Calculated properties

When AuLi (P63/mmc) is calculated with RPBE, the lowest optical phonon at the zone centre (negative if imaginary) is 76.85 cm⁻¹.